Calculated properties

| compound | system | functional | remark | result |
|---|---|---|---|---|
| hydroxylated α-Al2O3(1-102) with terminal and bridging OH densities of 4.1 and 4.1 nm⁻² | band of the antisymmetric deformation of CH3 bonded to Si (6 modes per cell) at the reacting site after the step O-H* + SiMe3(NMe2) → O-SiMe3* + HNMe2, A_cell = 1.2 nm² | r2SCAN+rVV10 | such values missed their lab check in r2SCAN+rVV10; the product may have lower forms | harmonic wavenumber of the lowest mode in the band 1434 1/cm; max. harmonic freq. in the band 1477 1/cm |
| β-Si3N4(0001) with 6.0 NH2 and 6.0 NH per nm² | band of the Si-N stretch of NH2 bonded to Si (3 modes per cell) at the reacting site before the step N-H* + Si(nPr)(OMe)3 → N-Si(nPr)(OMe)2* + MeOH, 1.5 nm² cell | r2SCAN+rVV10 | such values missed their lab check in r2SCAN+rVV10 | harmonic wavenumber of the lowest mode in the band 833 1/cm; max. harmonic freq. in the band 846 1/cm; harmonic vibrational wavenumber for light polarised along the surface normal 846 1/cm; harmonic vibrational wavenumber for polarisation in the surface plane 833 1/cm |
| 4H-SiC(0001), with one OH on each top Si atom | band of the bend of OH bonded to Si (mixed with the Si-O stretch of OH bonded to Si; motion of the slab's own bonds; 7 modes per cell) at the reacting site after the step O-H* + HfCl4 → O-HfCl3* + HCl, 1.0 nm² cell | r2SCAN+rVV10 | an idealized termination; the product may have lower forms | harmonic wavenumber of the lowest mode in the band 921 1/cm; max. harmonic freq. in the band 1018 1/cm; harmonic vibrational wavenumber for light polarised along the surface normal 1010 1/cm; harmonic vibrational wavenumber for polarisation in the surface plane 980 1/cm |
| Si(110) surface with all other sites capped by H | band of the bend of GeH bonded to Ge and two Si (2 modes per cell) at the reacting site before the step CH3* + H* → CH4(g) (at two bonded surface atoms (Ge-CH3 and Ge-H)), A_cell = 1.3 nm² | r2SCAN+rVV10 | - | harmonic wavenumber of the lowest mode in the band 574 1/cm; max. harmonic freq. in the band 583 1/cm |
| α-cristobalite SiO2(101) surface with 4.9 single silanol groups per nm² | band of the Hf-O stretch of OH bonded to Hf (mixed with the bend of OH bonded to Hf; the lower in wavenumber of 2 such; 2 modes per cell) at the reacting site before the step Hf-O-H* + ZrCl4 → Hf-O-ZrCl3* + HCl (earlier: HfCl4 binds at O-H and loses Cl as HCl, then H2O replaces the grafted group's Cl with OH, releasing HCl (three times)), A_cell = 1.6 nm² | r2SCAN+rVV10 | such values missed their lab check in r2SCAN+rVV10 | harmonic wavenumber of the lowest mode in the band 536 1/cm; max. harmonic freq. in the band 551 1/cm; harmonic vibrational wavenumber for light polarised along the surface normal 538 1/cm; harmonic vibrational wavenumber for polarisation in the surface plane 546 1/cm |
| clean Si0.5Ge0.5(001)-(2×1) surface | band of the Si-H stretch of SiH3 bonded to Si (the higher in wavenumber of 2 such; 2 modes per cell) at the reacting site after the step Si2H6(g) → Si2H5* + H* (at the two atoms of one dimer (bare Si and bare Si)), A_cell = 2.5 nm² | r2SCAN+rVV10 | the product may have lower forms | harmonic wavenumber of the lowest mode in the band 2201 1/cm; max. harmonic freq. in the band 2221 1/cm; harmonic vibrational wavenumber for light polarised along the surface normal 2221 1/cm; harmonic vibrational wavenumber for polarisation in the surface plane 2203 1/cm |
| a-InGaZnO4 surface at a coverage of 6.9 OH/nm² | band of the antisymmetric deformation of CH3 bonded to N (4 modes per cell) at the reacting site before the step O-H* + O-SiMe2(NMe2)* → (O)2SiMe2* + HNMe2 (earlier: SiMe2(NMe2)2 binds at O-H and loses NMe2 as HNMe2), A_cell = 1.2 nm² | r2SCAN+rVV10 | such values missed their lab check in r2SCAN+rVV10; one small patch, and a learned potential made the glass | harmonic wavenumber of the lowest mode in the band 1465 1/cm; max. harmonic freq. in the band 1505 1/cm |
| bare Ru(0001) surface | band of the symmetric C-H stretch of CH3 bonded to three Ru (3 modes per cell) at the reacting site after the step AlMe2* → AlMe* + Me* (earlier: AlMe3 monomer dissociates at its bond to Me), A_cell = 1.0 nm² | r2SCAN+rVV10 | such values missed their lab check in r2SCAN+rVV10; one Me had left the Al atom beforehand, which the equation doesn't show; the product may have lower forms | harmonic wavenumber of the lowest mode in the band 2763 1/cm; max. harmonic freq. in the band 2778 1/cm |
| bare Ir(111) surface | band of the umbrella of CH3 bonded to N (mixed with the antisymmetric deformation of CH3 bonded to N; 7 modes per cell) at the reacting site after the step Ti(NMe2)4 → Ti(NMe2)3* + NMe2*, A_cell = 1.0 nm² | r2SCAN+rVV10 | such values missed their lab check in r2SCAN+rVV10; the product may have lower forms | harmonic wavenumber of the lowest mode in the band 1398 1/cm; max. harmonic freq. in the band 1441 1/cm |
| hydroxylated m-HfO2(001) with 7.6 bridging OH/nm² | band of the bend of OH bonded to two Hf (the 3rd highest in wavenumber of 3 such; 3 modes per cell) at the reacting site before the step O-H* + O-HfCl3* → (O)2HfCl2* + HCl (earlier: HfCl4 binds at O-H and loses Cl as HCl; one surface proton had also moved), A_cell = 1.1 nm² | r2SCAN+rVV10 | such values missed their lab check in r2SCAN+rVV10 | harmonic wavenumber of the lowest mode in the band 750 1/cm; max. harmonic freq. in the band 761 1/cm |